scalar-relativistic ωB97M-V predicts that an isolated pair of neutral Ta atoms (lowest electronic state found, relative to the separate atoms) (remark: not checked against measurements) has an E_int at R = 0.4 Å of 10116.8 eV, an E_int at R = 0.45 Å of 7051.3 eV, an E_int at R = 0.5 Å of 4959.2 eV, an E_int at R = 0.6 Å of 2517.8 eV, an E_int at R = 0.7 Å of 1344.6 eV and an E_int at R = 0.8 Å of 755.0 eV. scalar-relativistic Hartree-Fock predicts that an isolated Br⁰–Bi⁰ atom pair (lowest state found, E(AB) − E(A) − E(B)) (remark: not checked against measurements) has an E_int at R = 0.35 Å of 9955.5 eV, an E_int at R = 0.4 Å of 6888.5 eV, an E_int at R = 0.45 Å of 4858.2 eV, an E_int at R = 0.5 Å of 3467.2 eV, an E_int at R = 0.6 Å of 1886.9 eV and an E_int at R = 0.7 Å of 1110.3 eV. scalar-relativistic MP2 predicts that an isolated Nb⁰–In⁰ atom pair (lowest state found, E(AB) − E(A) − E(B)) (remark: not checked against measurements) has an E_int at R = 0.4 Å of 5539.0 eV, an E_int at R = 0.45 Å of 3940.2 eV, an E_int at R = 0.5 Å of 2904.1 eV, an E_int at R = 0.6 Å of 1674.9 eV, an E_int at R = 0.7 Å of 989.0 eV and an E_int at R = 0.8 Å of 583.3 eV. scalar-relativistic MP2 gives an isolated Mg⁰–Si⁰ atom pair (lowest state found, E(AB) − E(A) − E(B)) (remark: not checked against measurements) an E_int at R = 0.8 Å of 103.8 eV, an E_int at R = 0.9 Å of 67.23 eV, an E_int at R = 1 Å of 45.76 eV, an E_int at R = 1.1 Å of 32.43 eV, an E_int at R = 1.2 Å of 23.64 eV and an E_int at R = 1.3 Å of 17.49 eV.